DFT results

| crystal | space group | functional | calculated energy band gap [eV] |
|---|---|---|---|
| Tl2CuVTe4 (thallium copper vanadium telluride) | Fddd, No. 70 | DD-r²SCANH with spin-orbit coupling | 1.01 |
| BaGeO3 | P2_12_12_1, No. 19 | DD-r²SCANH with spin-orbit coupling | 7.23 |